Calculated properties

Crystal & Space group & Case & Method & Remark & Result \\
\hline
TiGa3 & Pm-3m & (111) surface, 9.1 Å film & WC & doubtful: it includes the strain energy of another functional's geometry & surface energy 0.6 J/m2 \\
Ni$_3$PdSi$_4$ & P2$_1$/m, #11 & - & PET-OMat-S (machine-learned potential) & - & shear modulus (Hill average) 57.03 GPa; Young's modulus (Hill average) 152.6 GPa; Poisson's ratio (Hill average) 0.338; longitudinal speed of sound in a polycrystal 6.049 km/s; transverse speed of sound in a polycrystal 2.991 km/s; elastic Debye temperature 426.7 K \\
Ti3TlC & Pm-3m & neutral C vacancy, 35-atom cell & GGA-PBE & - & density of states within about 0.4 eV of the Fermi level 0.908 states/eV per atom \\
PtSe$_2$ & - & substitutional Sb on the Se site ($\mathrm{Sb_{Se}}$) in a sheet, 12.5% Sb doping & GGA-PBEsol & - & density of states within about 0.4 eV of the Fermi level 0.391 states/eV per atom \\